compound; symmetry; method; result
RbKCl2F12; R-3; PET-MAD-S 1.6 (machine-learned potential); "elastic stiffness coefficient c44 6.84 GPa; maximum phonon frequency at Γ (simulation cell) 608.8 1/cm; energy relative to the composition-weighted average of KClF6 and RbClF6 in their R-3 forms 1.124 meV/atom; VRH Poisson's ratio 0.277; longitudinal sound velocity v_l (polycrystalline) 3.345 km s⁻¹; shear sound speed (polycrystalline) 1.859 km s⁻¹"
BaLa2Co; P-3m1; MACE-MPA-0 (machine-learned potential); "elastic stiffness coefficient c44 3.67 GPa; VRH Poisson's ratio 0.396; longitudinal sound velocity v_l (polycrystalline) 2.225 km s⁻¹; shear sound speed (polycrystalline) 0.925 km s⁻¹; Debye temperature from elastic constants 93.64 K"
Tl2WBr6; #87; PET-OMAD-S (machine-learned potential); "elastic stiffness coefficient c44 5.17 GPa; VRH Poisson's ratio 0.364; longitudinal sound velocity v_l (polycrystalline) 1.923 km s⁻¹; shear sound speed (polycrystalline) 0.889 km s⁻¹; Debye temperature from elastic constants 96.88 K"
La2Pt3NiIn2; #156; PET-OMat-S (machine-learned potential); "elastic stiffness coefficient c44 30.74 GPa; VRH Poisson's ratio 0.351; longitudinal sound velocity v_l (polycrystalline) 3.372 km s⁻¹; shear sound speed (polycrystalline) 1.615 km s⁻¹; Debye temperature from elastic constants 193.4 K"
BaSr2Mg2In2; #166; PET-MAD-S 1.6 (machine-learned potential); "elastic stiffness coefficient c44 16.86 GPa; VRH Poisson's ratio 0.210; longitudinal sound velocity v_l (polycrystalline) 3.349 km s⁻¹; shear sound speed (polycrystalline) 2.030 km s⁻¹; Debye temperature from elastic constants 202.9 K"
RbLiCdTe2; #119; DFT-HSE06; "elastic stiffness coefficient c44 5.35 GPa; VRH Poisson's ratio 0.288; longitudinal sound velocity v_l (polycrystalline) 2.577 km s⁻¹; shear sound speed (polycrystalline) 1.407 km s⁻¹; Debye temperature from elastic constants 145.8 K"
LaZnSi; #22; MACE-MPA-0 (machine-learned potential); "elastic stiffness coefficient c44 54.61 GPa; VRH Poisson's ratio 0.206; longitudinal sound velocity v_l (polycrystalline) 4.892 km s⁻¹; shear sound speed (polycrystalline) 2.976 km s⁻¹; Debye temperature from elastic constants 347.1 K"
SrPt3Ga2; P6/mmm; DFT-r2SCAN; "elastic stiffness coefficient c44 62.39 GPa; VRH Poisson's ratio 0.292; longitudinal sound velocity v_l (polycrystalline) 4.365 km s⁻¹; shear sound speed (polycrystalline) 2.364 km s⁻¹; Debye temperature from elastic constants 297.8 K"
RbAlF2Cl2; #123; DFT (LDA); "elastic stiffness coefficient c44 34.05 GPa; VRH Poisson's ratio 0.242; longitudinal sound velocity v_l (polycrystalline) 5.779 km s⁻¹; shear sound speed (polycrystalline) 3.371 km s⁻¹; Debye temperature from elastic constants 422.9 K"
Mg4IrCu; P4/mmm; PET-OMat-S (machine-learned potential); "elastic stiffness coefficient c44 59.95 GPa; VRH Poisson's ratio 0.247; longitudinal sound velocity v_l (polycrystalline) 4.564 km s⁻¹; shear sound speed (polycrystalline) 2.644 km s⁻¹; Debye temperature from elastic constants 338.1 K"
Ti2AgAl3; #156; EAM (force field); "elastic stiffness coefficient c44 18.43 GPa; VRH Poisson's ratio 0.368; longitudinal sound velocity v_l (polycrystalline) 4.964 km s⁻¹; shear sound speed (polycrystalline) 2.267 km s⁻¹; Debye temperature from elastic constants 294.5 K"
W2RuPt; #139; PET-OMat-S (machine-learned potential); "elastic stiffness coefficient c44 194.0 GPa; VRH Poisson's ratio 0.277; longitudinal sound velocity v_l (polycrystalline) 5.291 km s⁻¹; shear sound speed (polycrystalline) 2.938 km s⁻¹; Debye temperature from elastic constants 393.1 K"
CdBe3Te4; #121; PET-MAD-S 1.6 (machine-learned potential); "elastic stiffness coefficient c44 37.76 GPa; VRH Poisson's ratio 0.259; longitudinal sound velocity v_l (polycrystalline) 4.111 km s⁻¹; shear sound speed (polycrystalline) 2.344 km s⁻¹; Debye temperature from elastic constants 263.9 K"
WRh8; #139; PET-OMAD-S (machine-learned potential); "elastic stiffness coefficient c44 205.8 GPa; VRH Poisson's ratio 0.249; longitudinal sound velocity v_l (polycrystalline) 6.114 km s⁻¹; shear sound speed (polycrystalline) 3.535 km s⁻¹; Debye temperature from elastic constants 488.5 K"
BaCaBi; P4/nmm; PET-OMat-S (machine-learned potential); "elastic stiffness coefficient c44 10.16 GPa; VRH Poisson's ratio 0.261; longitudinal sound velocity v_l (polycrystalline) 2.724 km s⁻¹; shear sound speed (polycrystalline) 1.548 km s⁻¹; Debye temperature from elastic constants 149.5 K"
TiMnSb; #129; PET-OMat-S (machine-learned potential); "elastic stiffness coefficient c44 37.62 GPa; VRH Poisson's ratio 0.277; longitudinal sound velocity v_l (polycrystalline) 4.946 km s⁻¹; shear sound speed (polycrystalline) 2.747 km s⁻¹; Debye temperature from elastic constants 351.5 K"
La3NiSn; #194; MACE-MPA-0 (machine-learned potential); "elastic stiffness coefficient c44 24.09 GPa; VRH Poisson's ratio 0.280; longitudinal sound velocity v_l (polycrystalline) 2.758 km s⁻¹; shear sound speed (polycrystalline) 1.524 km s⁻¹; Debye temperature from elastic constants 166.1 K"
AgZn2TlS4; #121; MACE-MPA-0 (machine-learned potential); "elastic stiffness coefficient c44 26.86 GPa; maximum phonon frequency at Γ (simulation cell) 282.4 1/cm; VRH Poisson's ratio 0.344; longitudinal sound velocity v_l (polycrystalline) 3.967 km s⁻¹; shear sound speed (polycrystalline) 1.935 km s⁻¹; Debye temperature from elastic constants 227.5 K"
Zr3RhNi2Ga3; #189; MACE-MPA-0 (machine-learned potential); "elastic stiffness coefficient c44 81.48 GPa; VRH Poisson's ratio 0.339; longitudinal sound velocity v_l (polycrystalline) 5.240 km s⁻¹; shear sound speed (polycrystalline) 2.584 km s⁻¹; Debye temperature from elastic constants 340.6 K"
Ta5W4Cu; #123; PET-OMAD-S (machine-learned potential); "elastic stiffness coefficient c44 64.02 GPa; VRH Poisson's ratio 0.365; longitudinal sound velocity v_l (polycrystalline) 4.178 km s⁻¹; shear sound speed (polycrystalline) 1.925 km s⁻¹; Debye temperature from elastic constants 255.1 K"
Co3Pt4Cu; #123; MACE-MPA-0 (machine-learned potential); "elastic stiffness coefficient c44 118.6 GPa; VRH Poisson's ratio 0.308; longitudinal sound velocity v_l (polycrystalline) 4.749 km s⁻¹; shear sound speed (polycrystalline) 2.501 km s⁻¹; Debye temperature from elastic constants 348.7 K"
MgGa2Se4; #111; DFT-r2SCAN; "elastic stiffness coefficient c44 25.67 GPa; VRH Poisson's ratio 0.281; longitudinal sound velocity v_l (polycrystalline) 4.063 km s⁻¹; shear sound speed (polycrystalline) 2.243 km s⁻¹; Debye temperature from elastic constants 253.3 K"
SrMg5; P6/mmm; PET-OMat-S (machine-learned potential); "elastic stiffness coefficient c44 18.35 GPa; VRH Poisson's ratio 0.245"
Mg2SeCl2; #164; MACE-MPA-0+D3(BJ) (machine-learned potential); "elastic stiffness coefficient c44 17.43 GPa; VRH Poisson's ratio 0.181; longitudinal sound velocity v_l (polycrystalline) 4.442 km s⁻¹; shear sound speed (polycrystalline) 2.773 km s⁻¹; Debye temperature from elastic constants 328.5 K"